* calcium scandium aluminum oxide (CaScAl3O7) (space group P21/c): DFT-HSE06 heat of formation -3.25 eV/atom
* Zn4CuNdSr3Na2Si5 (space group P63mc): r2SCAN+rVV10 heat of formation -0.44 eV/atom
* InMg11Se4S8 (space group P1): r2SCANh average volume per atom 24.1 A^3/atom
* Y8O12F2 (space group Cm): DFT-r2SCAN mass per unit volume 5.38 g/cm^3, formation energy with respect to competing phases 34 meV per atom, atomization energy per atom 6.88 eV/atom
* EuGe16Te31 (space group P1): HSEsol average volume per atom 34.0 A^3/atom
* antiperovskite RhFe3N: DFT-r2SCAN mass per unit volume 8.36 g/cm^3, formation energy with respect to competing phases 42 meV per atom, atomization energy per atom 4.98 eV/atom, DOS at EF 0.61 per eV per atom
* InAg16B15O32 (space group P1): r2SCANh theoretical smallest valence-to-conduction band separation at the same k-point 2.27 eV, theoretical electronic band gap Eg with SOC included 2.21 eV, mass per unit volume 4.71 g/cm^3, formation energy with respect to competing phases 92 meV per atom
* Mn-Co-Pb compound Mn4CoPb2 (space group I4/mcm): DFT-r2SCAN heat of formation 0.05 eV/atom
* Ru-Ga-Al compound RuGaAl (space group I4mm): RPA on RPBE's orbitals, for r2SCAN's lowest face surface energy γ (RPA) 1.84 J m⁻²
* Pa-Al compound PaAl3 (space group Pm-3m), compare: structure: DFT (LDA) LDA equilibrium volume 19.08 A^3/atom, LDA formation energy -0.209 eV/atom
* titanium beryllium silicide (TiBeSi) (space group P63/mmc), (10-14) face: DFT-r2SCAN specific surface energy 1.96 J m⁻²
* nickel zinc telluride (Ni4Zn3Te) (space group P4/nmm): DFT-r2SCAN (remark: the magnetic order is undecided) net magnetic moment μ 0.00 Bohr magnetons per atom
* bismuth gallium oxide (BiGaO3) (space group P4mm): r2SCAN+D4 heat of formation -1.72 eV/atom
* SbB4Br4 (space group P4/nnc): DFT-HSE06 theoretical smallest valence-to-conduction band separation at the same k-point 2.42 eV, theoretical electronic band gap Eg with SOC included 2.13 eV
* Ta3NbSi2 (space group Fmm2), (100) surface: DFT-r2SCAN workfunction 4.49 eV
* nickel iridium aluminum silicide (Ni6IrAl6Si2) (space group R-3m): OFR2 average volume per atom 12.3 A^3/atom
* Tb4As2Se3 (space group Cm): DFT-HSE06 (remark: 4f levels left out) theoretical bandgap energy 0.69 eV
* ordered Ba0.2Ca0.8Te (space group C2/m), (101) face: r2SCAN+rVV10 specific surface energy 0.42 J m⁻²
* praseodymium neodymium germanide (Pr3Nd2Ge3) (space group P63/mcm): DFT-r2SCAN mass per unit volume 6.67 g/cm^3, formation energy with respect to competing phases 21 meV per atom, DOS at EF 0.75 per eV per atom
* lithium titanium boride (LiTiB3) (space group R-3m): DFT-r2SCAN net magnetic moment μ 0.00 Bohr magnetons per atom
* potassium cerium mercury fluoride (K2CeHgF8) (space group P4/n), (001) face: DFT-r2SCAN (remark: may be polar) specific surface energy 1.29 J m⁻²
* magnesium gallium nitride (Mg3GaN) (space group Pm-3m): r2SCAN+rVV10 net magnetic moment μ 0.00 Bohr magnetons per atom
* MgCs2I2Br2 (space group I4/mmm): DFT-r2SCAN bulk modulus K 14 GPa
* zirconium zinc antimonide (Zr5ZnSb2) (space group Pnma): r2SCAN+rVV10 net magnetic moment μ 0.00 Bohr magnetons per atom